Computed values

- Si-terminated IrSi(011) slab with O substituted at one Si site 2.7 Å below the surface, lattice constants ordered b < a < c, oxygen displaced from the site upon relaxation: rev-vdW-DF2 height of O above the clean surface's top atoms -3.19 Å, displacement of O from the lattice site 0.98 Å, distance from O to the nearest Si 1.76 Å, distance from O to the nearest Ir 2.16 Å, Bader charge of O -1.15 e, largest displacement of a host atom 0.51 Å